PBEsol ΔSCF on r2SCAN+rVV10 geometries gives a surface Ga atom (bonded to 3 O, and to N of the adsorbate; 1.0 Å below the adsorbate-free surface's top heavy atom) beside reacted Ta(NMe2)5 (turned into C10H31N5Ta (with H from the slab, on Ga and O)) on amorphous InGaZnO4 with 6.9 OH per nm² (coverage 0.86 per nm²) (remark: its lab check passed, but had no case like this; one small patch, and a learned potential made the glass; the surface is metastable, as it has a lower form; other products may be lower) a ΔEB(Ga 2p3/2) relative to the substrate line of 0.30 eV.